NbGe [P213] was studied in GGA-PBEsol, where its intrinsic resistivity at 300 K equals 31.5 μΩ cm.
trigonal InAuNiSn [P3m1] ((11-20) in-plane biaxial strain of +1.5%) was studied in GGA-PBEsol, where its intrinsic resistivity at 300 K equals 9.2 μΩ cm.
trigonal YZrSnC [P-3m1] (fixed ScZrSnC cell) was studied in r²SCAN (remark: doubtful), where its intrinsic resistivity at 300 K equals 30.2 μΩ cm.
Within r²SCAN, rhombohedral ZrNb4VN6 [R3] is found to have an intrinsic resistivity at 300 K of 50.0 μΩ cm.
Within GGA-PBEsol, CaScNi2Al4 [Amm2] (on the lattice of YScNi2Al4) is found to have an intrinsic resistivity at 300 K of 22.9 μΩ cm.
rhombohedral CaPdAgZn [R3m] was studied in GGA-PBEsol, where its intrinsic resistivity at 300 K equals 8.5 μΩ cm.
Within r²SCAN, hexagonal WRuSi2 [P-6m2] is found to have an intrinsic resistivity at 300 K of 24.9 μΩ cm.
Ta2Hf2MoP5 [P-6m2] (on the lattice of Ta2Nb2MoP5) was studied in GGA-PBEsol, where its intrinsic resistivity at 300 K equals 75.5 μΩ cm.
Within GGA-PBEsol, Ag3Al [Pm-3m] is found to have an intrinsic resistivity at 300 K of 5.9 μΩ cm. In experiments on Ag3Al (P4332), the resistivity is 36.4 μΩ cm (298 K).
Ir2PtCuAl2 [C2] was studied in r²SCAN, where its intrinsic resistivity at 300 K equals 11.7 μΩ cm.
Within r²SCAN, orthorhombic HfTaGe [Ima2] is found to have an intrinsic resistivity at 300 K of 30.3 μΩ cm.
hexagonal Y3CuGa2Al3 [P-62m] was studied in GGA-PBEsol, where its intrinsic resistivity at 300 K equals 44.7 μΩ cm.